| crystal | space group | system | theory | remark | result |
|---|---|---|---|---|---|
| MoP | P-6m2, no. 187 | O<sub>i</sub> center, most stable site, O next to 3 Mo and 6 P, O taken from H2O with release of H2 | RPBE on rescaled r2SCAN geometries | not checked against measurements | dissolution energy neglecting zero-point vibrations 3.14 eV; energy of dissolution (r2SCAN ZPVE included) 2.94 eV |
| Hf<sub>0.5</sub>Zr<sub>0.5</sub>O<sub>2</sub>:Be (3.12 cat%) in the monoclinic P21/c phase with compensating V_O on 1.56% of sites | - | clamped to the polar phase's (001) plane at -2% biaxial strain, in its own lowest orientation, one quasi-random Zr16Hf15BeO63 cell | HSE06 on r2SCAN+rVV10 geometries | not checked against measurements | energy relative to the polar orthorhombic Pca2_1 film -52.3 meV per formula unit |
| gaseous MoCl5(thf) | - | name: pentachloro(tetrahydrofuran)molybdenum | G0W0@ωB97X-D3(BJ)//ωB97X-D3(BJ) | not checked against measurements | ionisation energy of occupied level 25, counted from the highest, degenerate levels grouped 16.1 eV; ionisation energy of occupied level 26, counted from the highest, degenerate levels grouped 18.1 eV; ionisation energy of occupied level 27, counted from the highest, degenerate levels grouped 18.2 eV; ionisation energy of occupied level 28, counted from the highest, degenerate levels grouped 20.8 eV; ionisation energy of occupied level 29, counted from the highest, degenerate levels grouped 20.8 eV; ionisation energy of occupied level 30, counted from the highest, degenerate levels grouped 24.2 eV |
| WC-type TaN | - | P<sub>N</sub>-V<sub>N</sub> complex, in the lowest form on its migration path | GGA-PBEsol | a rival form or path lies close; a doubtful electronic state; not checked against measurements | relaxation volume ΔV<sub>rel</sub> 10.1 Å3 |
| cubic ZnS | - | Ge<sub>Zn</sub> center, charge +2, atom: S with 1 Ge at 2.26 Å and 3 Zn at 2.46 Å, 2.3 Å from the defect | PBEsol ΔSCF on r2SCAN geometries | such values missed their lab check, which had only other elements | ΔE<sub>B</sub>(S 2p) relative to the perfect crystal 1.45 eV |
| Ti on the Co site at the Σ5 (310)[001] symmetric tilt GB in CaF₂-type CoSi<sub>2</sub> | - | 1.12 solute atoms per nm² | r²SCAN | not checked against measurements; a lower structure may exist; a lower, rearranged form isn't counted | segregation energy from the same sort of site in bulk CoSi<sub>2</sub> (negative if bound) at the most stable site -1.92 eV |
| interstitial H in amorphous In-Al-Zn oxide (In:Al:Zn = 3:1:2) | - | 154-atom sample no. 4 | HISS + transition-state theory with r2SCAN prefactors | a learned potential made the glass; the activation energy is too high, to judge by measurements on In-Ga-Zn oxides | effective activation energy of defect diffusion, charge state +1, 100 to 400 °C 1.30 eV; base-10 logarithm of the diffusivity prefactor D<sub>0</sub> in cm²/s in the +1 charge state, 100–400 °C -2.2 |
| vapor-phase GeH<sub>2</sub> insertion into a bond of NbF<sub>5</sub> producing Nb(GeH<sub>2</sub>F)F<sub>4</sub> | - | - | ωB97M-V//ωB97X-D3(BJ) | this method missed its lab check on transition metals' reaction enthalpies; the bond is only partly broken in the product | 298 K reaction enthalpy -82.0 kJ mol⁻¹; ΔG of reaction at 100 °C and 1 bar -25.9 kJ mol⁻¹; ΔG of reaction at 200 °C and 1 bar -11.0 kJ mol⁻¹; ΔG of reaction at 300 °C and 1 bar 3.7 kJ mol⁻¹; ΔG of reaction at 400 °C and 1 bar 18.2 kJ mol⁻¹ |
| TaAl3 | I4/mmm | D022 structure, in shear on (001) along [010], other stresses relaxed | r²SCAN | - | volumetric strain at a shear strain of 21% 3.7 % |
| C_Si with additional H in the near-interface region of SiO<sub>2</sub>/4H-SiC(11-20) | - | 2.3 Å into the 4H-SiC from interface 1 | TASK | one site in one model; its depth differs with its charge; the same calculation in HSE06 missed its lab check | thermodynamic transition level ε(+1/0) relative to the 4H-SiC valence band maximum 1.00 eV |
| interstitially incorporated W in amorphous HfO<sub>2</sub> | - | mean over cells' lowest sites | PBEsol on r2SCAN geometries | not checked against measurements; a learned potential made the glass; this method may prefer other sites | transition level ε(6+/5+) measured from the VBM 1.73 eV; transition level ε(5+/4+) measured from the VBM 2.13 eV; transition level ε(4+/3+) measured from the VBM 2.40 eV; transition level ε(3+/2+) measured from the VBM 2.47 eV; transition level ε(2+/0) measured from the VBM 2.71 eV |
| O_i near the interfaces of the HfO<sub>2</sub>/SiO<sub>2</sub>/Si(001) stack | - | 2.0 Å into the amorphous SiO2 from interface 2, the first interface of SiO2 with HfO2, bonded to 1 Hf + 1 Si at charge -2 | HSE | one site in one model | net spin polarization N↑ − N↓ in charge state -2 0.00 μ_B; nearest-neighbor distance of the O atom, to Si, charge state -2 1.636 angstrom; intrinsic atomic orbital (IAO) partial charge of O in charge state -2 -0.89 e |